Relaxed structures from a DFT study of Ni(iPr-dad)2 adsorbed on Ni/Si-terminated NiSi(111) precovered with 3.9 Cl per nm²

They can include metastable forms and reference structures, such as a clean host or a free molecule. Learned potentials proposed many of the starting structures, and made any amorphous part.

A slab (Cl6Ni56Si64), relaxed in rev-vdW-DF2 with the first 68 atoms held:
126
Lattice="12.7812 0 0 -2.3901 12.0786 0 0 0 25" pbc="T T F"
Si 12.391 1.375 6
Si 5.402 4.395 6
Si 11.195 7.415 6
Si 4.207 10.434 6
Ni 7.761 0.351 6.214
Ni 0.773 3.371 6.214
Ni 6.566 6.391 6.214
Ni -0.422 9.41 6.214
Si 2.795 2.331 6.349
Si 8.588 5.351 6.349
Si 1.6 8.37 6.349
Si 7.393 11.39 6.349
Si 8.068 2.721 6.425
Si 1.08 5.741 6.425
Si 6.873 8.76 6.425
Si -0.115 11.78 6.425
Ni 10.09 1.681 6.56
Ni 3.102 4.701 6.56
Ni 8.895 7.721 6.56
Ni 1.907 10.74 6.56
Si 5.46 0.657 6.774
Si 11.253 3.677 6.774
Si 4.265 6.697 6.774
Si 10.058 9.716 6.774
Ni 4.741 2.824 7.511
Ni 10.534 5.844 7.511
Ni 3.546 8.863 7.511
Ni 9.339 11.883 7.511
Ni 1.213 1.257 7.78
Ni 7.007 4.277 7.78
Ni 0.018 7.296 7.78
Ni 5.811 10.316 7.78
Si 7.483 0.404 8.517
Si 0.494 3.424 8.517
Si 6.288 6.443 8.517
Si -0.701 9.463 8.517
Ni 8.646 2.4 8.731
Ni 1.658 5.42 8.731
Ni 7.451 8.439 8.731
Ni 0.463 11.459 8.731
Si 10.668 1.36 8.866
Si 3.16 1.75 8.942
Si 3.68 4.379 8.866
Si 8.953 4.77 8.942
Si 9.473 7.399 8.866
Si 1.965 7.789 8.942
Si 2.485 10.419 8.866
Si 7.758 10.809 8.942
Ni 5.182 0.71 9.077
Ni 10.975 3.73 9.077
Ni 3.987 6.749 9.077
Ni 9.78 9.769 9.077
Si 6.345 2.706 9.291
Si -0.643 5.725 9.291
Si 5.15 8.745 9.291
Si -1.838 11.765 9.291
Ni -0.167 1.853 10.028
Ni 5.627 4.873 10.028
Ni -1.362 7.892 10.028
Ni 4.432 10.912 10.028
Ni 9.087 0.286 10.296
Ni 2.099 3.305 10.296
Ni 7.892 6.325 10.296
Ni 0.903 9.345 10.296
Si 8.368 2.453 11.033
Si 1.38 5.472 11.033
Si 7.173 8.492 11.033
Si 0.185 11.512 11.033
Ni 2.548 7.482 11.202
Ni 3.718 1.442 11.259
Ni 9.532 4.48 11.304
Ni 8.33 10.497 11.254
Si 5.747 0.37 11.421
Si 11.558 3.394 11.438
Si 4.554 6.408 11.417
Si 9.842 6.836 11.383
Si 10.351 9.436 11.429
Si 11.035 0.78 11.457
Si 4.036 3.809 11.457
Si 2.847 9.847 11.464
Ni -2.131 11.777 11.546
Ni 6.053 2.729 11.567
Ni -0.894 5.773 11.628
Ni 4.861 8.776 11.57
Si 1.415 1.725 11.772
Si 7.221 4.733 11.762
Si 0.268 7.763 11.755
Si 6.043 10.767 11.764
Ni 7.697 0.879 12.585
Ni 6.481 6.926 12.589
Ni 0.686 3.949 12.66
Ni -0.557 9.935 12.739
Ni 9.927 2.304 12.824
Ni 2.937 5.377 12.835
Ni 8.753 8.349 12.826
Ni 1.747 11.4 12.832
Si 3.371 1.37 13.644
Ni 10.222 6.38 13.553
Si 2.326 7.469 13.574
Ni 11.536 0.407 13.674
Ni 4.518 3.458 13.65
Si 9.099 4.303 13.671
Ni 3.348 9.547 13.684
Si 7.991 10.387 13.653
Si 6.441 2.333 13.94
Ni 6.796 4.61 13.933
Ni -0.103 7.569 13.911
Ni 5.652 10.672 13.933
Si -1.568 11.594 13.857
Ni 1.05 1.718 13.954
Si 11.828 2.77 14.028
Si 4.863 5.848 14.001
Si 5.273 8.405 13.951
Si 3.695 11.893 13.994
Si -0.768 5.189 14.08
Si 10.648 8.657 14.071
Si 9.323 0.547 14.245
Si 8.076 6.588 14.238
Si 2.351 3.632 14.268
Si 1.136 9.612 14.27
Cl -0.009 6.243 15.874
Cl 10.374 9.174 16.095
Cl 8.982 0.938 16.272
Cl 2.25 3.817 16.346
Cl 7.689 6.889 16.266
Cl 1.02 10.007 16.312

A slab (Cl6Ni56Si64), relaxed in rev-vdW-DF2 with the first 68 atoms held:
126
Lattice="12.7812 0 0 -2.3901 12.0786 0 0 0 25" pbc="T T F"
Si 12.391 1.375 6
Si 5.402 4.395 6
Si 11.195 7.415 6
Si 4.207 10.434 6
Ni 7.761 0.351 6.214
Ni 0.773 3.371 6.214
Ni 6.566 6.391 6.214
Ni -0.422 9.41 6.214
Si 2.795 2.331 6.349
Si 8.588 5.351 6.349
Si 1.6 8.37 6.349
Si 7.393 11.39 6.349
Si 8.068 2.721 6.425
Si 1.08 5.741 6.425
Si 6.873 8.76 6.425
Si -0.115 11.78 6.425
Ni 10.09 1.681 6.56
Ni 3.102 4.701 6.56
Ni 8.895 7.721 6.56
Ni 1.907 10.74 6.56
Si 5.46 0.657 6.774
Si 11.253 3.677 6.774
Si 4.265 6.697 6.774
Si 10.058 9.716 6.774
Ni 4.741 2.824 7.511
Ni 10.534 5.844 7.511
Ni 3.546 8.863 7.511
Ni 9.339 11.883 7.511
Ni 1.213 1.257 7.78
Ni 7.007 4.277 7.78
Ni 0.018 7.296 7.78
Ni 5.811 10.316 7.78
Si 7.483 0.404 8.517
Si 0.494 3.424 8.517
Si 6.288 6.443 8.517
Si -0.701 9.463 8.517
Ni 8.646 2.4 8.731
Ni 1.658 5.42 8.731
Ni 7.451 8.439 8.731
Ni 0.463 11.459 8.731
Si 10.668 1.36 8.866
Si 3.16 1.75 8.942
Si 3.68 4.379 8.866
Si 8.953 4.77 8.942
Si 9.473 7.399 8.866
Si 1.965 7.789 8.942
Si 2.485 10.419 8.866
Si 7.758 10.809 8.942
Ni 5.182 0.71 9.077
Ni 10.975 3.73 9.077
Ni 3.987 6.749 9.077
Ni 9.78 9.769 9.077
Si 6.345 2.706 9.291
Si -0.643 5.725 9.291
Si 5.15 8.745 9.291
Si -1.838 11.765 9.291
Ni -0.167 1.853 10.028
Ni 5.627 4.873 10.028
Ni -1.362 7.892 10.028
Ni 4.432 10.912 10.028
Ni 9.087 0.286 10.296
Ni 2.099 3.305 10.296
Ni 7.892 6.325 10.296
Ni 0.903 9.345 10.296
Si 8.368 2.453 11.033
Si 1.38 5.472 11.033
Si 7.173 8.492 11.033
Si 0.185 11.512 11.033
Ni 2.537 7.482 11.237
Ni 3.721 1.451 11.28
Ni 9.525 4.47 11.254
Ni 8.321 10.5 11.256
Si 5.75 0.365 11.423
Si 11.552 3.392 11.414
Si 4.038 3.818 11.431
Si 4.561 6.416 11.428
Si 9.833 6.838 11.437
Si 10.342 9.427 11.438
Si 11.034 0.779 11.461
Ni 4.86 8.758 11.54
Si 2.852 9.84 11.468
Ni -2.135 11.769 11.541
Ni 6.055 2.728 11.57
Ni -0.927 5.753 11.565
Si 1.418 1.714 11.773
Si 7.234 4.731 11.756
Si 0.258 7.75 11.757
Si 6.029 10.771 11.772
Ni 7.693 0.902 12.593
Ni 0.7 3.926 12.595
Ni 6.434 6.92 12.731
Ni -0.553 9.94 12.728
Ni 9.944 2.337 12.816
Ni 2.972 5.369 12.833
Ni 8.748 8.376 12.85
Ni 1.745 11.389 12.836
Ni 4.501 3.414 13.626
Si 9.172 4.356 13.642
Ni 10.308 6.433 13.623
Si 2.216 7.404 13.637
Ni 11.547 0.442 13.674
Si 3.351 1.351 13.661
Ni 3.375 9.504 13.671
Si 7.987 10.435 13.651
Si 5.451 8.61 13.847
Si -1.554 11.618 13.844
Ni 6.843 4.578 13.919
Ni -0.129 7.622 13.918
Ni 1.041 1.739 13.959
Si 6.43 2.33 13.956
Si 11.843 2.848 13.994
Si -0.528 5.378 13.954
Ni 5.659 10.807 13.955
Si 3.668 11.898 13.999
Si 4.845 5.694 14.111
Si 10.638 8.71 14.112
Si 9.344 0.632 14.263
Si 2.333 3.659 14.254
Si 8.132 6.585 14.265
Si 1.164 9.61 14.267
Cl 4.522 6.306 16.105
Cl 10.366 9.336 16.11
Cl 9.035 1.065 16.286
Cl 1.922 3.941 16.281
Cl 7.919 6.833 16.315
Cl 1.018 9.99 16.309

A slab (Cl6Ni56Si64), relaxed in rev-vdW-DF2 with the first 68 atoms held:
126
Lattice="12.7812 0 0 -2.3901 12.0786 0 0 0 25" pbc="T T F"
Si 12.391 1.375 6
Si 5.402 4.395 6
Si 11.195 7.415 6
Si 4.207 10.434 6
Ni 7.761 0.351 6.214
Ni 0.773 3.371 6.214
Ni 6.566 6.391 6.214
Ni -0.422 9.41 6.214
Si 2.795 2.331 6.349
Si 8.588 5.351 6.349
Si 1.6 8.37 6.349
Si 7.393 11.39 6.349
Si 8.068 2.721 6.425
Si 1.08 5.741 6.425
Si 6.873 8.76 6.425
Si -0.115 11.78 6.425
Ni 10.09 1.681 6.56
Ni 3.102 4.701 6.56
Ni 8.895 7.721 6.56
Ni 1.907 10.74 6.56
Si 5.46 0.657 6.774
Si 11.253 3.677 6.774
Si 4.265 6.697 6.774
Si 10.058 9.716 6.774
Ni 4.741 2.824 7.511
Ni 10.534 5.844 7.511
Ni 3.546 8.863 7.511
Ni 9.339 11.883 7.511
Ni 1.213 1.257 7.78
Ni 7.007 4.277 7.78
Ni 0.018 7.296 7.78
Ni 5.811 10.316 7.78
Si 7.483 0.404 8.517
Si 0.494 3.424 8.517
Si 6.288 6.443 8.517
Si -0.701 9.463 8.517
Ni 8.646 2.4 8.731
Ni 1.658 5.42 8.731
Ni 7.451 8.439 8.731
Ni 0.463 11.459 8.731
Si 10.668 1.36 8.866
Si 3.16 1.75 8.942
Si 3.68 4.379 8.866
Si 8.953 4.77 8.942
Si 9.473 7.399 8.866
Si 1.965 7.789 8.942
Si 2.485 10.419 8.866
Si 7.758 10.809 8.942
Ni 5.182 0.71 9.077
Ni 10.975 3.73 9.077
Ni 3.987 6.749 9.077
Ni 9.78 9.769 9.077
Si 6.345 2.706 9.291
Si -0.643 5.725 9.291
Si 5.15 8.745 9.291
Si -1.838 11.765 9.291
Ni -0.167 1.853 10.028
Ni 5.627 4.873 10.028
Ni -1.362 7.892 10.028
Ni 4.432 10.912 10.028
Ni 9.087 0.286 10.296
Ni 2.099 3.305 10.296
Ni 7.892 6.325 10.296
Ni 0.903 9.345 10.296
Si 8.368 2.453 11.033
Si 1.38 5.472 11.033
Si 7.173 8.492 11.033
Si 0.185 11.512 11.033
Ni 9.517 4.468 11.248
Ni 8.321 10.508 11.248
Ni 3.729 1.444 11.26
Ni 2.534 7.484 11.26
Si 5.749 0.364 11.435
Si 11.547 3.398 11.414
Si 4.044 3.808 11.442
Si 4.553 6.404 11.436
Si 10.352 9.437 11.414
Si 2.849 9.847 11.443
Si 11.027 0.793 11.463
Ni 6.051 2.712 11.541
Si 9.832 6.832 11.463
Ni 4.855 8.751 11.54
Ni -0.933 5.752 11.568
Ni -2.128 11.792 11.569
Si 1.437 1.711 11.763
Si 7.227 4.73 11.764
Si 0.242 7.75 11.763
Si 6.031 10.769 11.764
Ni 0.71 3.904 12.592
Ni -0.485 9.943 12.592
Ni 7.622 0.916 12.721
Ni 6.427 6.955 12.722
Ni 9.936 2.368 12.825
Ni 2.963 5.339 12.848
Ni 8.741 8.407 12.825
Ni 1.769 11.378 12.848
Si 3.374 1.323 13.65
Ni 4.543 3.41 13.637
Si 9.179 4.42 13.64
Si 2.18 7.362 13.65
Ni 3.349 9.448 13.637
Si 7.982 10.459 13.64
Ni 11.514 0.457 13.669
Ni 10.319 6.496 13.669
Ni 1.045 1.6 13.932
Si 6.613 2.562 13.856
Ni 6.861 4.751 13.942
Si -0.524 5.376 13.946
Ni -0.151 7.641 13.932
Si 5.421 8.603 13.855
Ni 5.666 10.792 13.943
Si -1.721 11.414 13.947
Si 11.878 2.824 13.98
Si 10.682 8.864 13.981
Si 4.81 5.714 14.139
Si 3.614 11.752 14.141
Si 2.341 3.565 14.241
Si 1.145 9.605 14.24
Si 9.331 0.656 14.284
Si 8.137 6.694 14.284
Cl 5.7 0.276 16.142
Cl 4.503 6.315 16.139
Cl 9.173 1.079 16.317
Cl 1.927 3.833 16.269
Cl 7.981 7.114 16.318
Cl 0.729 9.87 16.269

A slab (Cl6Ni56Si64), relaxed in rev-vdW-DF2 with the first 68 atoms held:
126
Lattice="12.7812 0 0 -2.3901 12.0786 0 0 0 25" pbc="T T F"
Si 12.391 1.375 6
Si 5.402 4.395 6
Si 11.195 7.415 6
Si 4.207 10.434 6
Ni 7.761 0.351 6.214
Ni 0.773 3.371 6.214
Ni 6.566 6.391 6.214
Ni -0.422 9.41 6.214
Si 2.795 2.331 6.349
Si 8.588 5.351 6.349
Si 1.6 8.37 6.349
Si 7.393 11.39 6.349
Si 8.068 2.721 6.425
Si 1.08 5.741 6.425
Si 6.873 8.76 6.425
Si -0.115 11.78 6.425
Ni 10.09 1.681 6.56
Ni 3.102 4.701 6.56
Ni 8.895 7.721 6.56
Ni 1.907 10.74 6.56
Si 5.46 0.657 6.774
Si 11.253 3.677 6.774
Si 4.265 6.697 6.774
Si 10.058 9.716 6.774
Ni 4.741 2.824 7.511
Ni 10.534 5.844 7.511
Ni 3.546 8.863 7.511
Ni 9.339 11.883 7.511
Ni 1.213 1.257 7.78
Ni 7.007 4.277 7.78
Ni 0.018 7.296 7.78
Ni 5.811 10.316 7.78
Si 7.483 0.404 8.517
Si 0.494 3.424 8.517
Si 6.288 6.443 8.517
Si -0.701 9.463 8.517
Ni 8.646 2.4 8.731
Ni 1.658 5.42 8.731
Ni 7.451 8.439 8.731
Ni 0.463 11.459 8.731
Si 10.668 1.36 8.866
Si 3.16 1.75 8.942
Si 3.68 4.379 8.866
Si 8.953 4.77 8.942
Si 9.473 7.399 8.866
Si 1.965 7.789 8.942
Si 2.485 10.419 8.866
Si 7.758 10.809 8.942
Ni 5.182 0.71 9.077
Ni 10.975 3.73 9.077
Ni 3.987 6.749 9.077
Ni 9.78 9.769 9.077
Si 6.345 2.706 9.291
Si -0.643 5.725 9.291
Si 5.15 8.745 9.291
Si -1.838 11.765 9.291
Ni -0.167 1.853 10.028
Ni 5.627 4.873 10.028
Ni -1.362 7.892 10.028
Ni 4.432 10.912 10.028
Ni 9.087 0.286 10.296
Ni 2.099 3.305 10.296
Ni 7.892 6.325 10.296
Ni 0.903 9.345 10.296
Si 8.368 2.453 11.033
Si 1.38 5.472 11.033
Si 7.173 8.492 11.033
Si 0.185 11.512 11.033
Ni 2.549 7.477 11.2
Ni 3.727 1.444 11.265
Ni 9.533 4.475 11.264
Ni 8.318 10.504 11.266
Si 5.759 0.37 11.421
Si 11.562 3.403 11.425
Si 4.032 3.82 11.439
Si 4.551 6.407 11.435
Si 9.846 6.83 11.416
Si 10.35 9.44 11.412
Si 11.029 0.791 11.45
Ni 4.85 8.757 11.549
Si 2.851 9.84 11.464
Ni 6.057 2.735 11.569
Ni -0.891 5.777 11.629
Ni -2.129 11.792 11.572
Si 1.423 1.724 11.764
Si 7.233 4.737 11.756
Si 0.271 7.761 11.773
Si 6.023 10.773 11.774
Ni 7.694 0.909 12.594
Ni 0.696 3.922 12.64
Ni -0.485 9.945 12.604
Ni 6.416 6.928 12.736
Ni 9.939 2.347 12.807
Ni 8.731 8.366 12.822
Ni 1.763 11.387 12.827
Ni 2.945 5.369 12.864
Si 3.364 1.324 13.646
Ni 4.501 3.411 13.62
Si 9.135 4.356 13.644
Ni 10.259 6.454 13.608
Si 2.333 7.482 13.557
Ni 11.507 0.422 13.667
Ni 3.385 9.554 13.697
Si 7.977 10.432 13.655
Ni 1.039 1.58 13.931
Ni 6.822 4.594 13.921
Ni -0.138 7.663 13.944
Si 5.444 8.62 13.854
Si -1.719 11.397 13.944
Si 6.431 2.342 13.954
Si 11.86 2.755 14.017
Si -0.752 5.182 14.05
Si 10.659 8.837 13.964
Ni 5.664 10.82 13.966
Si 3.673 11.927 14.017
Si 4.823 5.693 14.131
Si 2.331 3.557 14.247
Si 9.326 0.662 14.265
Si 8.098 6.597 14.27
Si 1.147 9.637 14.254
Cl 0.126 6.25 15.792
Cl 4.521 6.293 16.133
Cl 9.018 1.096 16.289
Cl 2.085 3.598 16.321
Cl 7.977 7.011 16.307
Cl 0.87 10.04 16.286

A slab (C16Cl6H32N4Ni57Si64, net moment 1 μB), relaxed in rev-vdW-DF2 with the first 68 atoms held:
179
Lattice="12.7812 0 0 -2.3901 12.0786 0 0 0 30" pbc="T T F"
Si 12.391 1.375 6
Si 5.402 4.395 6
Si 11.195 7.415 6
Si 4.207 10.434 6
Ni 7.761 0.351 6.214
Ni 0.773 3.371 6.214
Ni 6.566 6.391 6.214
Ni -0.422 9.41 6.214
Si 2.795 2.331 6.349
Si 8.588 5.351 6.349
Si 1.6 8.37 6.349
Si 7.393 11.39 6.349
Si 8.068 2.721 6.425
Si 1.08 5.741 6.425
Si 6.873 8.76 6.425
Si -0.115 11.78 6.425
Ni 10.09 1.681 6.56
Ni 3.102 4.701 6.56
Ni 8.895 7.721 6.56
Ni 1.907 10.74 6.56
Si 5.46 0.657 6.774
Si 11.253 3.677 6.774
Si 4.265 6.697 6.774
Si 10.058 9.716 6.774
Ni 4.741 2.824 7.511
Ni 10.534 5.844 7.511
Ni 3.546 8.863 7.511
Ni 9.339 11.883 7.511
Ni 1.213 1.257 7.78
Ni 7.007 4.277 7.78
Ni 0.018 7.296 7.78
Ni 5.811 10.316 7.78
Si 7.483 0.404 8.517
Si 0.494 3.424 8.517
Si 6.288 6.443 8.517
Si -0.701 9.463 8.517
Ni 8.646 2.4 8.731
Ni 1.658 5.42 8.731
Ni 7.451 8.439 8.731
Ni 0.463 11.459 8.731
Si 10.668 1.36 8.866
Si 3.16 1.75 8.942
Si 3.68 4.379 8.866
Si 8.953 4.77 8.942
Si 9.473 7.399 8.866
Si 1.965 7.789 8.942
Si 2.485 10.419 8.866
Si 7.758 10.809 8.942
Ni 5.182 0.71 9.077
Ni 10.975 3.73 9.077
Ni 3.987 6.749 9.077
Ni 9.78 9.769 9.077
Si 6.345 2.706 9.291
Si -0.643 5.725 9.291
Si 5.15 8.745 9.291
Si -1.838 11.765 9.291
Ni -0.167 1.853 10.028
Ni 5.627 4.873 10.028
Ni -1.362 7.892 10.028
Ni 4.432 10.912 10.028
Ni 9.087 0.286 10.296
Ni 2.099 3.305 10.296
Ni 7.892 6.325 10.296
Ni 0.903 9.345 10.296
Si 8.368 2.453 11.033
Si 1.38 5.472 11.033
Si 7.173 8.492 11.033
Si 0.185 11.512 11.033
Ni 3.772 1.449 11.198
Ni 9.54 4.448 11.192
Ni 8.359 10.508 11.247
Ni 2.527 7.493 11.29
Si 5.783 0.388 11.413
Si 11.036 0.782 11.444
Si 11.538 3.383 11.43
Si 4.049 3.817 11.411
Si 4.561 6.433 11.426
Si 10.361 9.42 11.434
Si 2.843 9.846 11.446
Ni -0.942 5.734 11.542
Si 9.838 6.812 11.457
Ni 6.096 2.767 11.614
Ni -2.094 11.801 11.593
Si 1.477 1.708 11.695
Ni 4.883 8.803 11.653
Si 7.257 4.752 11.769
Si 0.211 7.771 11.801
Si 6.052 10.787 11.757
Ni 7.706 0.909 12.63
Ni -0.497 9.977 12.61
Ni 0.607 3.938 12.728
Ni 6.48 6.943 12.656
Ni 2.92 5.338 12.832
Ni 8.724 8.333 12.833
Ni 1.734 11.389 12.81
Ni 9.95 2.309 12.87
Si 3.4 1.372 13.511
Si 9.326 4.429 13.543
Ni 11.541 0.362 13.648
Ni 4.491 3.447 13.606
Si 2.114 7.41 13.649
Si 8.05 10.389 13.59
Ni 10.376 6.524 13.678
Ni 3.178 9.481 13.704
Ni 1.006 1.578 13.802
Si -0.349 5.631 13.838
Ni 6.852 4.593 13.928
Ni 5.635 10.561 13.902
Si 3.705 11.803 13.928
Si 6.265 2.162 14.032
Si 4.864 5.773 13.979
Ni -0.148 7.844 14.022
Si 10.613 8.896 14.036
Si 11.814 2.654 14.132
Si 4.979 8.197 14.082
Si -1.705 11.308 14.1
Si 9.333 0.474 14.233
Si 2.307 3.505 14.194
Si 8.151 6.545 14.249
Si 0.991 9.85 14.425
H 2.115 0.524 15.62
H 4.436 0.034 15.791
Cl 7.08 3.179 15.842
C -0.634 11.57 15.81
Cl 5.836 9.096 15.915
N 0.515 10.675 16.097
Cl 11.488 3.139 16.183
Cl 9.064 0.569 16.327
Cl 2.233 3.515 16.312
H 0.979 7.711 16.339
H 2.872 6.228 16.366
Cl 8.114 6.667 16.353
H 3.018 9.782 16.376
H 0.298 5.364 16.582
C 1.682 11.493 16.639
H 12.685 0.271 16.668
C -1.686 11.61 16.821
H 8.474 10.307 17.027
C 2.816 10.588 17.098
H 3.743 11.175 17.189
C 2.652 6.765 17.3
C 1.189 7.204 17.302
C 0.191 6.055 17.427
H -0.841 6.436 17.431
H 3.326 7.632 17.363
H 2.926 1.112 17.468
H 9.24 8.85 17.713
C 3.698 0.387 17.755
N -1.719 10.77 17.802
H 4.601 0.961 18.016
Ni -0.166 9.714 18.048
C 8.816 9.833 17.961
H 2.884 6.073 18.124
H 2.585 10.134 18.073
H 11.226 0.519 18.17
N 0.873 8.188 18.336
H 0.366 5.484 18.354
H 7.937 9.682 18.605
H 0.975 11.916 18.646
C 9.852 10.713 18.66
C 11.682 0.008 19.029
H 12.461 0.665 19.447
C 1.333 8.024 19.56
H 10.174 10.199 19.575
H 1.979 7.189 19.841
H 8.504 11.962 19.786
N 0.189 9.988 19.974
H -0.881 11.732 20.239
C 0.904 9.008 20.486
H 3.919 0.145 20.74
C -0.308 11.043 20.877
H 10.752 9.857 21.531
C 0.848 11.831 21.506
H 1.149 8.944 21.551
C -1.239 10.487 21.961
H 2.839 0.601 22.082
H 1.429 11.199 22.194
H -1.714 11.313 22.51
H -0.679 9.878 22.687

A slab (C16Cl6H32N4Ni57Si64, net moment 0.6 μB), relaxed in rev-vdW-DF2 with the first 68 atoms held:
179
Lattice="12.7812 0 0 -2.3901 12.0786 0 0 0 30" pbc="T T F"
Si 12.391 1.375 6
Si 5.402 4.395 6
Si 11.195 7.415 6
Si 4.207 10.434 6
Ni 7.761 0.351 6.214
Ni 0.773 3.371 6.214
Ni 6.566 6.391 6.214
Ni -0.422 9.41 6.214
Si 2.795 2.331 6.349
Si 8.588 5.351 6.349
Si 1.6 8.37 6.349
Si 7.393 11.39 6.349
Si 8.068 2.721 6.425
Si 1.08 5.741 6.425
Si 6.873 8.76 6.425
Si -0.115 11.78 6.425
Ni 10.09 1.681 6.56
Ni 3.102 4.701 6.56
Ni 8.895 7.721 6.56
Ni 1.907 10.74 6.56
Si 5.46 0.657 6.774
Si 11.253 3.677 6.774
Si 4.265 6.697 6.774
Si 10.058 9.716 6.774
Ni 4.741 2.824 7.511
Ni 10.534 5.844 7.511
Ni 3.546 8.863 7.511
Ni 9.339 11.883 7.511
Ni 1.213 1.257 7.78
Ni 7.007 4.277 7.78
Ni 0.018 7.296 7.78
Ni 5.811 10.316 7.78
Si 7.483 0.404 8.517
Si 0.494 3.424 8.517
Si 6.288 6.443 8.517
Si -0.701 9.463 8.517
Ni 8.646 2.4 8.731
Ni 1.658 5.42 8.731
Ni 7.451 8.439 8.731
Ni 0.463 11.459 8.731
Si 10.668 1.36 8.866
Si 3.16 1.75 8.942
Si 3.68 4.379 8.866
Si 8.953 4.77 8.942
Si 9.473 7.399 8.866
Si 1.965 7.789 8.942
Si 2.485 10.419 8.866
Si 7.758 10.809 8.942
Ni 5.182 0.71 9.077
Ni 10.975 3.73 9.077
Ni 3.987 6.749 9.077
Ni 9.78 9.769 9.077
Si 6.345 2.706 9.291
Si -0.643 5.725 9.291
Si 5.15 8.745 9.291
Si -1.838 11.765 9.291
Ni -0.167 1.853 10.028
Ni 5.627 4.873 10.028
Ni -1.362 7.892 10.028
Ni 4.432 10.912 10.028
Ni 9.087 0.286 10.296
Ni 2.099 3.305 10.296
Ni 7.892 6.325 10.296
Ni 0.903 9.345 10.296
Si 8.368 2.453 11.033
Si 1.38 5.472 11.033
Si 7.173 8.492 11.033
Si 0.185 11.512 11.033
Ni 2.534 7.485 11.238
Ni 3.722 1.448 11.278
Ni 9.525 4.471 11.262
Ni 8.323 10.501 11.254
Si 5.75 0.365 11.426
Si 11.549 3.39 11.421
Si 4.036 3.816 11.434
Si 4.554 6.416 11.423
Si 9.834 6.84 11.435
Si 10.349 9.433 11.432
Si 11.032 0.782 11.463
Ni 4.857 8.762 11.537
Si 2.85 9.844 11.467
Ni -2.133 11.774 11.543
Ni 6.053 2.731 11.573
Ni -0.929 5.755 11.57
Si 1.421 1.713 11.77
Si 7.238 4.73 11.76
Si 0.256 7.751 11.757
Si 6.03 10.769 11.767
Ni 7.696 0.898 12.596
Ni 0.701 3.925 12.592
Ni 6.431 6.922 12.711
Ni -0.55 9.939 12.735
Ni 9.943 2.339 12.835
Ni 2.969 5.366 12.832
Ni 8.754 8.381 12.839
Ni 1.745 11.387 12.842
Ni 4.498 3.418 13.638
Si 9.161 4.364 13.65
Ni 10.299 6.436 13.63
Si 2.206 7.396 13.634
Si 7.995 10.427 13.645
Ni 11.556 0.442 13.67
Si 3.353 1.35 13.663
Ni 3.374 9.496 13.668
Si 5.449 8.603 13.838
Si -1.549 11.616 13.846
Si 6.425 2.327 13.933
Ni 6.838 4.584 13.93
Si -0.534 5.375 13.95
Ni -0.133 7.618 13.921
Ni 1.043 1.737 13.956
Si 11.851 2.852 14.008
Ni 5.659 10.797 13.951
Si 3.67 11.89 14.005
Si 4.846 5.7 14.095
Si 10.64 8.713 14.111
Si 9.358 0.601 14.249
Si 8.117 6.605 14.246
Si 2.328 3.651 14.251
Si 1.169 9.599 14.27
Cl 4.455 6.375 16.088
Cl 10.388 9.349 16.131
Cl 9.11 0.916 16.33
Cl 1.93 3.961 16.301
Cl 7.841 7.055 16.269
Cl 1.048 9.985 16.331
H 7.308 3.105 16.484
H 9.706 3.98 16.795
H 11.111 5.909 16.893
H 5.002 3.725 17.093
C 7.582 3.747 17.327
C 8.917 4.207 17.517
H 11.687 4.329 17.508
H 6.068 1.523 17.653
C 11.461 5.369 17.788
C 5.35 3.541 18.128
H -0.375 5.833 18.105
H 4.387 1.602 18.234
N 6.711 4.113 18.238
H 5.809 7.228 18.161
H 6.399 9.624 18.23
C 5.395 2.026 18.362
H 9.957 7.551 18.532
N 9.113 4.915 18.604
H 3.988 8.737 18.652
H 7.786 8.638 18.755
H 4.305 5.291 18.87
C 10.442 5.473 18.919
H 3.399 3.768 19.016
C 6.765 8.946 19.017
C 4.397 4.222 19.096
C 5.834 7.734 19.137
H 5.74 1.805 19.385
C 10.28 6.924 19.377
C 4.408 8.163 19.491
Ni 7.471 5.254 19.572
H 3.756 7.295 19.669
H 11.243 7.311 19.741
H 10.815 4.881 19.778
H 6.8 9.501 19.968
H 4.754 4.112 20.133
N 6.418 6.751 20.069
H 9.535 7.005 20.181
H 4.38 8.81 20.381
H 9.168 2.971 20.459
H 7.6 2.377 21.045
C 8.577 2.766 21.364
C 6.26 6.888 21.374
N 7.666 5.055 21.458
H 10.378 4.875 21.801
H 5.645 7.674 21.819
H 9.09 1.989 21.948
C 8.413 4.029 22.203
C 6.954 5.93 22.151
C 9.762 4.591 22.665
H 7.82 3.776 23.104
H 10.309 3.834 23.246
H 6.895 5.893 23.244
H 9.623 5.481 23.294
